AlB2-type MgB2 [P6/mmm], dilute Be solute; r2SCAN meta-GGA; solution energy of Be on the Mg site 0.97 eV; E_sol(Be_Mg) at the solubility limit 0.97 eV; volume change per Be atom substituting for Mg -1.9 Å^3; Eb(Be_Mg–vacancy) 0.08 eV